| Compound | Symmetry | Case | Theory | Remark | Result |
|---|---|---|---|---|---|
| PdCo<sub>8</sub> | I4/mmm | +3% (001) biaxial strain, out-of-plane dimension fixed | hybrid DFT (HSE06) | doubtful: it relaxed to a cell whose proportions differ from the given one's by over 8% | near-Fermi-level density of states (DOS, window half-width ≈ 0.2 eV) 0.272 states/eV per atom; spin polarization ratio near the Fermi energy -29.45 %; max. atomic spin moment m<sub>s</sub> 2.251 μ_B; ΔE vs. the undeformed cell 19.20 meV/atom; average in-plane stress (σ<sub>xx</sub> + σ<sub>yy</sub>)/2 (tensile > 0) 7.746 GPa |
| Mg<sub>3</sub>Sc<sub>3</sub>Zn<sub>2</sub>Al | P-62m | - | SCAN | doubtful | near-Fermi-level density of states (DOS, window half-width ≈ 0.2 eV) 0.626 states/eV per atom |
| Y<sub>2</sub>Rh | Fm-3m | - | DFT (r2SCAN) | doubtful: this method may have relaxed the cell to another structure than the given one | near-Fermi-level density of states (DOS, window half-width ≈ 0.2 eV) 0.834 states/eV per atom; Fermi velocity averaged over the Fermi surface 4.230 10⁵ m/s |
| BaCuAl<sub>6</sub> | P4/mmm | - | SOGGA | - | near-Fermi-level density of states (DOS, window half-width ≈ 0.2 eV) 0.270 states/eV per atom |
| SrScGa | P4/nmm | on the lattice of SrScSn | DFT (LDA) | - | near-Fermi-level density of states (DOS, window half-width ≈ 0.2 eV) 0.788 states/eV per atom |
| Y<sub>2</sub>PdAg | P4/mmm | - | DFT (r2SCAN) | - | near-Fermi-level density of states (DOS, window half-width ≈ 0.2 eV) 0.716 states/eV per atom; Fermi velocity averaged over the Fermi surface 5.695 10⁵ m/s; directionally averaged bare plasma frequency 5.824 eV; intraband plasma frequency ω<sub>p</sub> (E ∥ ab) 5.861 eV; ħω_p,c 5.749 eV; direction-averaged ρλ 9.362 10⁻¹⁶ Ω m² |
| MgRhZn | I4mm | - | DFT (r2SCAN) | - | near-Fermi-level density of states (DOS, window half-width ≈ 0.2 eV) 0.248 states/eV per atom; Fermi velocity averaged over the Fermi surface 7.921 10⁵ m/s; directionally averaged bare plasma frequency 5.411 eV; intraband plasma frequency ω<sub>p</sub> (E ∥ ab) 4.808 eV; ħω_p,c 6.450 eV; direction-averaged ρλ 13.92 10⁻¹⁶ Ω m² |
| ZrHf<sub>2</sub>Ru<sub>3</sub> | P4/mmm | in the ZrTi<sub>2</sub>Ru<sub>3</sub> lattice | DFT (r2SCAN) | - | near-Fermi-level density of states (DOS, window half-width ≈ 0.2 eV) 0.218 states/eV per atom; directionally averaged bare plasma frequency 5.241 eV; intraband plasma frequency ω<sub>p</sub> (E ∥ ab) 5.350 eV; ħω_p,c 5.014 eV; direction-averaged ρλ 15.83 10⁻¹⁶ Ω m²; basal-plane ρλ 15.38 10⁻¹⁶ Ω m² |
| LaCo<sub>2</sub>Si | R-3m | - | PBEsol+SOC | - | near-Fermi-level density of states (DOS, window half-width ≈ 0.2 eV) 0.919 states/eV per atom |
| NbNi<sub>2</sub>Si<sub>3</sub> | P-4m2 | in the VNi<sub>2</sub>Si<sub>3</sub> lattice | r2SCAN+rVV10 | - | near-Fermi-level density of states (DOS, window half-width ≈ 0.2 eV) 0.410 states/eV per atom |
| Ba2CrTeO6 | Fm-3m, cubic | - | DFT (LDA) | - | near-Fermi-level density of states (DOS, window half-width ≈ 0.2 eV) 0.351 states/eV per atom; spin polarization ratio near the Fermi energy 46.52 %; max. atomic spin moment m<sub>s</sub> 2.951 μ_B |
| LiSnP | R-3m | - | DFT (LDA) | - | near-Fermi-level density of states (DOS, window half-width ≈ 0.2 eV) 0.103 states/eV per atom |
| full-Heusler MnRh<sub>2</sub>Ti | - | - | hybrid DFT (HSE06) | - | near-Fermi-level density of states (DOS, window half-width ≈ 0.2 eV) 0.191 states/eV per atom; spin polarization ratio near the Fermi energy 70.49 %; max. atomic spin moment m<sub>s</sub> 4.288 μ_B |
| cubic Laves phase ZrCo<sub>2</sub> | - | -1.6% [001] uniaxial strain | TM | - | near-Fermi-level density of states (DOS, window half-width ≈ 0.2 eV) 1.250 states/eV per atom; ΔE vs. the undeformed cell 2.387 meV/atom; σ<sub>uniaxial</sub> (tensile > 0) -3.554 GPa |
| Mg<sub>2</sub>Ti<sub>3</sub>Ag | P4/mmm | - | r2SCAN+D3(BJ)-ATM | doubtful | near-Fermi-level density of states (DOS, window half-width ≈ 0.2 eV) 0.595 states/eV per atom; spin polarization ratio near the Fermi energy 4.76 %; max. atomic spin moment m<sub>s</sub> 1.185 μ_B |
| ordered Zr<sub>0.5</sub>Ti<sub>0.5</sub>NbN<sub>2</sub> | Pmmm | in the ZrTiV<sub>2</sub>N<sub>4</sub> lattice | hybrid DFT (HSE06) | - | near-Fermi-level density of states (DOS, window half-width ≈ 0.2 eV) 0.337 states/eV per atom |